optB88-vdW predicts that iridium on the ruthenium site in RuAgF6 (#163) (1 in 6) has a net μ_spin per cell of 17 μB and a maximum local spin moment of 1.909 μB. AK13 gives barium on the lutetium site (site 2 of 3) in YLuO3 (#8) (1 in 6) a net μ_spin per cell of 0.999 μB and a maximum local spin moment of 0.467 μB. r²SCAN+rVV10 predicts that phosphorus on the oxygen site (3-fold site) in fergusonite YNbO4 (1 in 16) has a net μ_spin per cell of 1 μB and a maximum local spin moment of 0.433 μB. r²SCAN predicts that magnesium on the lithium site in LiB6C (#38) (1 in 8) (remark: doubtful) has a net μ_spin per cell of 0.259 μB and a maximum local spin moment of 0.024 μB. AM05 predicts that a neutral F vacancy in BiSF (P63mc) (24-atom cell) (remark: doubtful) has a net μ_spin per cell of 0.111 μB and a maximum local spin moment of 0.020 μB. TM gives lead on the aluminum site in HAlSO5 (#15) (1 in 4) a net μ_spin per cell of 1.001 μB and a maximum local spin moment of 0.301 μB. TM predicts that H substituting for O (4-fold site) in high-pressure clinoenstatite (MgSiO3) (C2/c) (1 in 24) has a net μ_spin per cell of 1 μB and a maximum local spin moment of 0.251 μB. r²SCAN+D3(BJ) predicts that a neutral missing oxygen atom (site 2 of 3) in KH3Cu2P2O8F2 (#12) (36-atom cell) has a net μ_spin per cell of 4 μB and a maximum local spin moment of 0.732 μB. PBEsol predicts that silicon on the arsenic site (site 3 of 3) in Al7N2As5 (#8) (1 in 10) (remark: doubtful: it relaxed to a cell whose proportions differ from the given one's by over 8%) has a net μ_spin per cell of 0.272 μB and a maximum local spin moment of 0.033 μB. r²SCAN predicts that antimony on the nickel site (site 2 of 2) in α-NiMoO4 (#12) (1 in 4) has a net μ_spin per cell of 5 μB and a maximum local spin moment of 1.682 μB. PBEsol gives selenium on the chlorine site in Rb2PdF2Cl2 (#65) (1 in 8) a net μ_spin per cell of 1 μB and a maximum local spin moment of 0.393 μB. r²SCAN gives Sc substituting for V in Ta2VO6 (P42/mnm) (1 in 4) (remark: not the ground state; doubtful: the moment doesn't fit the electron count, so bands are partly filled on this k-mesh) a net μ_spin per cell of 8.703 μB and a maximum local spin moment of 2.225 μB.